Computed values

At the DFT-PBEsol level, In$_4$Sn$_3$GeBi$_4$ (space group Cm) shows a density of 8.822 g/cm^3, a mean distance to the closest neighbouring atom of 3.168 angstrom, a lattice constant a of 10.06 angstrom, a cell length b of 10.20 angstrom, a unit-cell edge length c of 6.819 angstrom and a lattice angle β of the conventional cell of 112.0 °. At the PET-OMat-S (machine-learned potential) level, Cd$_3$HgSTe$_3$ (space group Pm) shows a min. optical phonon freq. at Γ (imag. as negative) of 20.31 cm-1. At the DFT-HSE06 level, SrCaAg$_2$Cu$_2$Si$_4$ (space group C222) shows an electronic DOS in a window of about ±0.2 eV centered on the Fermi energy of 0.243 states/eV per atom. At the DFT-r2SCAN level, NbRuCuAl (space group F-43m) shows a density of 8.193 g/cm^3, a mean distance to the closest neighbouring atom of 2.656 angstrom, a lattice constant a of 6.133 angstrom and an avg. NN distance at the Cu site (12 neighbors) of 2.792 angstrom. At the DFT (LDA) level, NbWSSe$_3$ (space group P3m1) (-0.8% equibiaxial strain in (0001)) shows an electronic DOS in a window of about ±0.2 eV centered on the Fermi energy of 0.504 states/eV per atom. At the vdW-DF3-opt2 level, Ga$_2$AlPSb$_2$ (space group P3m1) shows a calculated band-gap energy of 0.00 eV. According to DFT-PBEsol, Sc$_2$Ga$_2$InN$_5$ (space group Immm) has a bulk modulus of 204 GPa. According to SOGGA, Rb$_4$HClBr$_2$ (space group P2/m) has an atomic volume of 35.7 Å³ per atom.